Calculated properties

With PBE0-D3(BJ)/SMD//B3LYP-D4, we obtain for the aqueous oxidation of the Si-Si bond of SiH2(OH)-SiH2SiH3 (a cluster model of silicon) by HO2⁻ (3 further explicit waters, etchant at 1 mol/L, multistep oxidation) (remark: this method missed its lab check) a maximum Gibbs energy rise from the reactants or any minimum to a later transition state at 25 °C of 31.9 kJ/mol and a log₁₀(k_TST/s⁻¹) per bond (25 °C, [etchant] = 1 M) of 7.2.
Calculations on the aqueous cleavage of the Si-As bond of SiH2(OH)-AsH2 (a cluster model of arsenic-doped silicon) by water (neat H₂O, direct path not via an adduct, 3 added explicit H₂O) with PBE0-D3(BJ)/SMD//B3LYP-D4 (remark: this method missed its lab check) yield a maximum Gibbs energy rise from the reactants or any minimum to a later transition state at 25 °C of 76.5 kJ/mol and a log10 of the reaction rate per bond in 1/s from the Eyring equation for pure water at 25 °C of -0.6.
Calculations on the aqueous Si-Si cleavage reaction between HF and the Si(SiH3)F2-SiH3 cluster model of silicon (microsolvated by 3 extra waters, 1 mol/L etchant, associative route) with DLPNO-CCSD(T)/CBS//B3LYP-D4 plus ωB97M-V/SMD solvation (remark: this method missed its lab check) yield a maximum Gibbs energy rise from the reactants or any minimum to a later transition state at 25 °C of 84.6 kJ/mol and a log₁₀(k_TST/s⁻¹) per bond (25 °C, [etchant] = 1 M) of -2.0.
Calculations on the aqueous cleavage of the In-N bond of [In(OH)3-NH2]⁻ (a cluster model of InN in an alkali) by OH⁻ (3 further explicit waters, etchant at 1 mol/L, hydrolysis) with LC-ωPBE-D3(BJ)/SMD//B3LYP-D4 (remark: this method missed its lab check; continuum solvation is poor at so high a charge; the metal has fewer neighbors than in many solids, so may react far more easily than its film; the metal may hold too few waters; ωB97M-V's barriers on metals are below measured ones) yield a maximum Gibbs energy rise from the reactants or any minimum to a later transition state at 25 °C of 22.5 kJ/mol and a log₁₀(k_TST/s⁻¹) per bond (25 °C, [etchant] = 1 M) of 8.9.
Calculations on aqueous Si-N bond rupture in the Si(OSiH3)(NH2)2-NHSiH3 cluster model of Si oxynitride with HF and H3O⁺ as co-reactants (associative alternative to the most favorable pathway found, 1 M etchant as a preformed complex, 3 added explicit waters) with r²SCAN-D4/SMD//B3LYP-D4 (remark: this method missed its lab check; ωB97M-V's Si-N barriers are far below those from measured etch rates) yield a maximum Gibbs energy rise from the reactants or any minimum to a later transition state at 25 °C of 23.8 kJ/mol.
With ωB97M-V/C-PCM//B3LYP-D4, we obtain for Si-O bond breaking (Ti silicate cluster: Si(OH)3-OTi(OH)3, attacking species: H2O, assisting species: H3PO4, solvent: water) (microsolvated by 3 extra waters, 1 mol/L etchant, associative route) (remark: this method missed its lab check; the metal has fewer neighbors than in many solids, so may react far more easily than its film; the metal may hold too few waters; forms with a further bridge, which can be much lower, were left out) a maximum Gibbs energy rise from the reactants or any minimum to a later transition state at 25 °C of 101.4 kJ/mol and a log₁₀(k_TST/s⁻¹) per bond (25 °C, [etchant] = 1 M) of -5.0.
Calculations on Ge-Si bond breaking by OH⁻(aq) in SiGe modeled as a Ge(GeH3)(SiH3)(OH)-SiH3 cluster (microsolvated by 3 extra waters, 1 mol/L etchant, associative route) with r²SCAN-D4/SMD//B3LYP-D4 (remark: this method missed its lab check; ωB97M-V's barriers for Ge and SiGe are far above those from measured etch rates) yield a maximum Gibbs energy rise from the reactants or any minimum to a later transition state at 25 °C of 82.7 kJ/mol and a log₁₀(k_TST/s⁻¹) per bond (25 °C, [etchant] = 1 M) of -1.7.
With PBE0-D3(BJ)/SMD//B3LYP-D4, we obtain for the aqueous cleavage of the Si-O bond of Si(OH)2F-OSiH3 (a cluster model of SiO2) by OH⁻ (3 further explicit waters, etchant at 1 mol/L, associative path) (remark: this method missed its lab check) a maximum Gibbs energy rise from the reactants or any minimum to a later transition state at 25 °C of 58.6 kJ/mol and a log₁₀(k_TST/s⁻¹) per bond (25 °C, [etchant] = 1 M) of 2.5.
Calculations on the aqueous cleavage of the Ge-Ge bond of Ge(GeH3)(SiH3)(OH)-GeH3 (a cluster model of SiGe) by OH⁻ (3 further explicit waters, etchant at 1 mol/L, associative path) with PBE0-D3(BJ)/SMD//B3LYP-D4 (remark: this method missed its lab check; ωB97M-V's barriers for Ge and SiGe are far above those from measured etch rates) yield a maximum Gibbs energy rise from the reactants or any minimum to a later transition state at 25 °C of 81.6 kJ/mol and a log₁₀(k_TST/s⁻¹) per bond (25 °C, [etchant] = 1 M) of -1.5.
Calculations on HF attack on Ge(OH)3-OH in water with cleavage of the Ge-O bond (microsolvated by 3 extra waters, 1 mol/L etchant, associative route) with r²SCAN-D4/SMD//B3LYP-D4 (remark: this method missed its lab check) yield a maximum Gibbs energy rise from the reactants or any minimum to a later transition state at 25 °C of 28.5 kJ/mol and a log₁₀(k_TST/s⁻¹) per bond (25 °C, [etchant] = 1 M) of 7.8.
Calculations on the rupture of the Si–N linkage of Si(OH)2F–NHSiH3 (a molecular model of silicon nitride) by HF and H3O⁺ acting together in water (1 M pre-complexed etchant, +3 explicit H2O, associative route) with PBE0-D3(BJ)/SMD//B3LYP-D4 (remark: this method missed its lab check; ωB97M-V's Si-N barriers are far below those from measured etch rates) yield a maximum Gibbs energy rise from the reactants or any minimum to a later transition state at 25 °C of 41.4 kJ/mol and a lg(k/s⁻¹) per bond from Eyring theory at 25 °C and c(preassociated etchant) = 1 mol/L of 5.5.
Calculations on the aqueous oxidation of the Si-C bond of Si(OH)3-CH2SiH3 (a cluster model of SiC or SiCO) by H2O2 with F⁻ (stepwise oxidation by 1 molar preassociated etchant with 3 added explicit waters) with LC-ωPBE-D3(BJ)/SMD//B3LYP-D4 (remark: this method missed its lab check) yield a maximum Gibbs energy rise from the reactants or any minimum to a later transition state at 25 °C of 181.8 kJ/mol and a lg(k/s⁻¹) per bond from Eyring theory at 25 °C and c(preassociated etchant) = 1 mol/L of -19.1.
With LC-ωPBE-D3(BJ)/SMD//B3LYP-D4, we obtain for the aqueous cleavage of the Si-O bond of C6H18O3Si3 (SMILES C[Si]1(C)O[Si](C)(C)[O:2][Si:1](C)(C)O1, between its mapped atoms) by acid hydrolysis with H3O⁺ (3 further explicit waters, etchant at 1 mol/L, an alternative to the lowest path found, associative path) (remark: this method missed its lab check; probably too high, as the hydronium must stay beside the bond) a maximum Gibbs energy rise from the reactants or any minimum to a later transition state at 25 °C of 96.0 kJ/mol.
Calculations on Si-Cl cleavage by HF2⁻(aq) in SiH3-Cl (microsolvated by 3 extra waters, 1 mol/L etchant, associative route) with ωB97M-V/C-PCM//B3LYP-D4 (remark: this method missed its lab check; rough, as its top isn't a saddle) yield a maximum Gibbs energy rise from the reactants or any minimum to a later transition state at 25 °C of 28.4 kJ/mol and a log₁₀(k_TST/s⁻¹) per bond (25 °C, [etchant] = 1 M) of 7.8.
Calculations on acid hydrolysis of the Si–N bond in SiH2(NH2)-NHSiH3 (a cluster model of H-rich nitride or polysilazane) by H3O⁺ in aqueous solution (microsolvated by 3 extra waters, 1 mol/L etchant, associative route) with PBE0-D3(BJ)/SMD//B3LYP-D4 (remark: this method missed its lab check; probably overstates the barrier, as another protonated group would leave first; rough, as its top isn't a saddle; ωB97M-V's Si-N barriers are far below those from measured etch rates) yield a maximum Gibbs energy rise from the reactants or any minimum to a later transition state at 25 °C of 24.5 kJ/mol and a log₁₀(k_TST/s⁻¹) per bond (25 °C, [etchant] = 1 M) of 8.5.
With r²SCAN-D4/SMD//B3LYP-D4, we obtain for the aqueous cleavage of the Ge-Ge bond of Ge(OH)2-Ge on an edge of a ten-atom cage cut from germanium and capped with H, as on a (100) face (a cluster model of germanium) by HF (3 further explicit waters, etchant at 1 mol/L, associative path) (remark: this method missed its lab check; ωB97M-V's barriers for Ge and SiGe are far above those from measured etch rates) a maximum Gibbs energy rise from the reactants or any minimum to a later transition state at 25 °C of 112.2 kJ/mol and a log₁₀(k_TST/s⁻¹) per bond (25 °C, [etchant] = 1 M) of -6.9.
Calculations on the aqueous Si-Si cleavage reaction between HF and the Si(SiH3)2(OH)-SiH3 cluster model of silicon (1 further explicit water, etchant at 1 mol/L, associative path) with r²SCAN-D4/SMD//B3LYP-D4 (remark: this method missed its lab check; a lower path may exist) yield a maximum Gibbs energy rise from the reactants or any minimum to a later transition state at 25 °C of 140.6 kJ/mol and a log₁₀(k_TST/s⁻¹) per bond (25 °C, [etchant] = 1 M) of -11.8.
Calculations on the aqueous oxidation of the Si-Si bond of Si(OH)3-SiH3 (a cluster model of silicon) by H2O2 (6 further explicit waters, etchant at 1 mol/L, an alternative to the lowest path found, multistep oxidation) with LC-ωPBE-D3(BJ)/SMD//B3LYP-D4 (remark: this method missed its lab check) yield a maximum Gibbs energy rise from the reactants or any minimum to a later transition state at 25 °C of 116.9 kJ/mol.
Calculations on the Si–N scission reaction between F⁻ and a water-solvated silicon nitride cluster (Si(OH)3-NH2) (4 additional explicit water molecules, 1 M etchant, associative pathway, not the lowest path found) with ωB97M-V/C-PCM//B3LYP-D4 (remark: this method missed its lab check; ωB97M-V's Si-N barriers are far below those from measured etch rates) yield a maximum Gibbs energy rise from the reactants or any minimum to a later transition state at 25 °C of 53.1 kJ/mol.
With PBE0-D3(BJ)/SMD//B3LYP-D4, we obtain for the aqueous cleavage of the Sn-O bond of Sn(OH)3-OSn(OH)3 (a cluster model of SnO2) by oxalic acid (3 further explicit waters, etchant at 1 mol/L, an alternative to the lowest path found, a path on which the metal first binds the new group) (remark: this method missed its lab check; rough, as a constrained structure stands in for a saddle; the metal has fewer neighbors than in many solids, so may react far more easily than its film; the metal may hold too few waters; ωB97M-V's barriers on metals are below measured ones; forms with a further bridge, which can be much lower, were left out) a maximum Gibbs energy rise from the reactants or any minimum to a later transition state at 25 °C of 53.4 kJ/mol.
Calculations on the reaction of aqueous OH⁻ with SiH2(SiH3)-F (a cluster model of Si after halogen etching) that breaks the Si-F bond (microsolvated by 3 extra waters, 1 mol/L etchant, associative route) with DLPNO-CCSD(T)/CBS//B3LYP-D4 plus ωB97M-V/SMD solvation (remark: this method missed its lab check; rough, as its top isn't a saddle) yield a maximum Gibbs energy rise from the reactants or any minimum to a later transition state at 25 °C of 35.8 kJ/mol and a log₁₀(k_TST/s⁻¹) per bond (25 °C, [etchant] = 1 M) of 6.5.
With r²SCAN-D4/SMD//B3LYP-D4, we obtain for the hydrolysis of the Ge-Ge bond in GeH(GeH3)2-GeH3 (a cluster model of germanium) in aqueous solution (neat H₂O, direct path not via an adduct, 3 added explicit H₂O) (remark: this method missed its lab check; rough, as its top isn't a saddle; ωB97M-V's barriers for Ge and SiGe are far above those from measured etch rates) a maximum Gibbs energy rise from the reactants or any minimum to a later transition state at 25 °C of 175.7 kJ/mol and a log10 of the reaction rate per bond in 1/s from the Eyring equation for pure water at 25 °C of -18.0.
Calculations on the aqueous cleavage of the Ge-O bond of GeH(GeH3)2-OH (a cluster model of germanium) by HF2⁻ (microsolvated by 3 extra waters, 1 mol/L etchant, associative route) with ωB97M-V/SMD//B3LYP-D4 (remark: this method missed its lab check) yield a maximum Gibbs energy rise from the reactants or any minimum to a later transition state at 25 °C of 49.3 kJ/mol, a log₁₀(k_TST/s⁻¹) per bond (25 °C, [etchant] = 1 M) of 4.2 and a log_10 of the per-bond second-order Eyring rate constant (M⁻¹ s⁻¹) at 25 °C in the dilute limit of 4.2.
Calculations on the aqueous oxidation of the Si-H bond of Si(OSiH3)3-H (a cluster model of silicon's native oxide) by H2O2 with HF (stepwise oxidation by 1 molar preassociated etchant with 3 added explicit waters) with r²SCAN-D4/SMD//B3LYP-D4 (remark: this method missed its lab check) yield a maximum Gibbs energy rise from the reactants or any minimum to a later transition state at 25 °C of 71.2 kJ/mol and a lg(k/s⁻¹) per bond from Eyring theory at 25 °C and c(preassociated etchant) = 1 mol/L of 0.3.